GFN1-xTB (tight binding) predicts that a Ta(Mo) center (next to 3 S and 3 Se) in trigonal Mo2S3Se3W (space group P3m1) (1 out of 8) (remark: doubtful: it relaxed to a cell whose proportions differ from the given one's by over 8%) has a theoretical widest gap in the density of states around E_F of 1.012 eV and a theoretical highest occupied to lowest unoccupied eigenvalue gap of 0.000 eV.